The reaction Hf(MeCp)2Me2 → C14H19Hf* + H* (by C-H scission, with the H going to the surface's N; Hf(MeCp)2Me2 = dimethylbis(methylcyclopentadienyl)hafnium) on clean TiN(100) (cell footprint 1.78 nm²) was studied in r²SCAN+rVV10, where its H-N distance at the transition state (a bond that the reaction forms) equals 1.27 Å, its C-H distance at the transition state (a bond that the reaction breaks) equals 1.44 Å and its lower bound on the transition state's imaginary frequency equals 1155 cm-1.